[PBEsol on HSE06 geometries] wurtzite gallium(III) nitride, Co(Ga) defect, charge -1, spin 3/2, about C3v symmetry, nucleus: Ga with 4 N at 1.91 to 1.97 Å, 3.17 Å from the atom with the most spin, mean of 3 alike (remark: the isotropic part lacks core polarization): A_iso(⁶⁹Ga) = 5.08 MHz, b(⁶⁹Ga) (axial hf term, A∥ = a + 2b) = 0.73 MHz